We ran r²SCAN on r²SCAN+rVV10 geometries on a surface O atom (bonded to H and 2 Al, and to Ge of the adsorbate; donating 2 H bonds to O; 0.1 Å above the adsorbate-free surface's top heavy atom) beside intact adsorbed GeH2 on hydroxylated (0001) surface of α-Al2O3 with a bridging OH density of 15.3 nm⁻² (coverage 0.73 per nm²) and found that its ground-state q_Bader(O) is -1.46 e and its O Bader charge (core-hole state, incl. hole charge) is -0.94 e.